Calculated properties

Task: estimate the r²SCAN+rVV10 and r²SCAN result for MgZnTe2 (Pmn21).
Answer: m* (hole polaron) 0.86 m₀

Q: What does r²SCAN+rVV10 and r²SCAN give for Ag2MgSnTe4 (I-4)?
A: The m* (hole polaron) is 0.39 m₀.

Q: What does r2SCAN give for AlGa₂O₆Sc (C2/c)?
A: The m* (hole polaron) is 8.5 m₀.

Q: What does r²SCAN+rVV10 and r²SCAN give for In2Se3 (Cc)?
A: The m* (hole polaron) is 0.65 m₀.

Task: estimate the r2SCAN result for delta-Ho₂S₃.
Answer: m* (hole polaron) 1.5 m₀

Task: estimate the r²SCAN+rVV10 and r²SCAN result for In₂Se₂Te₂Zn (C2).
Answer: m* (hole polaron) 0.33 m₀

Task: estimate the r2SCAN result for AlInO₃ (P6₃/mmc).
Answer: m* (hole polaron) 4.6 m₀

Task: estimate the r²SCAN+rVV10 and r²SCAN result for ordered AgAlTe₁.₅Se₀.₅ (C2).
Answer: m* (hole polaron) 0.46 m₀

Q: What does r2SCAN give for LiInS2 (Pna21)?
A: The m* (hole polaron) is 2.2 m₀.

Task: estimate the r2SCAN result for ordered CuGaSe₁.₅S₀.₅ (C2).
Answer: m* (hole polaron) 0.51 m₀

Q: What does r2SCAN give for GaMgS₄Y (Imma)?
A: The m* (hole polaron) is 1.6 m₀.

Task: estimate the r2SCAN result for GaHf₂Pt₂Sb (I4̄2d).
Answer: m* (hole polaron) 0.73 m₀

Q: What does r²SCAN+rVV10 and r²SCAN give for Sr2Ca2As2O (I4/mmm)?
A: The m* (hole polaron) is 0.77 m₀.

Task: estimate the r²SCAN+rVV10 and r²SCAN result for CuH₁₀C₁₀P₂O₂I (C2).
Answer: m* (hole polaron) 2.4 m₀

Q: What does r²SCAN+rVV10 and r²SCAN give for MgZn4Te5 (P3m1)?
A: The m* (hole polaron) is 1.1 m₀.

Q: What does r2SCAN give for pyrite-type N₂Si?
A: The m* (hole polaron) is 1.0 m₀.

Q: What does r²SCAN+rVV10 and r²SCAN give for ordered SrSe₀.₂S₀.₈ (C2/m)?
A: The m* (hole polaron) is 1.4 m₀.

Task: estimate the r2SCAN result for Al₅La₃O₁₂ garnet.
Answer: m* (hole polaron) 6.5 m₀

Q: What does r²SCAN+rVV10 and r²SCAN give for 1T-ZrSe2 (P-3m1)?
A: The m* (hole polaron) is 0.90 m₀.

Q: What does r²SCAN+rVV10 and r²SCAN give for MgCdSe2 (P-4m2)?
A: The m* (hole polaron) is 1.1 m₀.

Q: What does r²SCAN+rVV10 and r²SCAN give for ordered Hg₀.₂₅Cd₀.₇₅S (Pmn2₁)?
A: The m* (hole polaron) is 1.4 m₀.

Q: What does r²SCAN+rVV10 and r²SCAN give for K2PrI5 (Pnma)?
A: The m* (hole polaron) is 3.7 m₀.

Task: estimate the r²SCAN+rVV10 and r²SCAN result for CrHgO₆Pb₂ (P1̄).
Answer: m* (hole polaron) 9.4 m₀

Q: What does r²SCAN+rVV10 and r²SCAN give for Bi₆Se₁₀Sn (R3̄m)?
A: The m* (hole polaron) is 0.48 m₀.

Q: What does r²SCAN+rVV10 and r²SCAN give for AsGaGeSe (P3m1)?
A: The m* (hole polaron) is 0.29 m₀.

Q: What does r2SCAN give for In₂S₈Zn₅ (I4̄m2)?
A: The m* (hole polaron) is 1.4 m₀.

Q: What does r²SCAN+rVV10 and r²SCAN give for chalcopyrite Sb₂SiZn?
A: The m* (hole polaron) is 0.21 m₀.

Q: What does r2SCAN give for Cu₂S₂SiTe₂Zn (C2)?
A: The m* (hole polaron) is 1.0 m₀.

Q: What does r²SCAN+rVV10 and r²SCAN give for Nb2PS10 (P21212)?
A: The m* (hole polaron) is 3.0 m₀.

Q: What does r2SCAN give for AlNbO₄ (Pnc2)?
A: The m* (hole polaron) is 7.3 m₀.

Q: What does r²SCAN+rVV10 and r²SCAN give for ordered Mg₀.₅Cd₀.₅Te (P4̄m2)?
A: The m* (hole polaron) is 0.85 m₀.

Task: estimate the r2SCAN result for IrO₆Sc₃ (R3̄).
Answer: m* (hole polaron) 8.9 m₀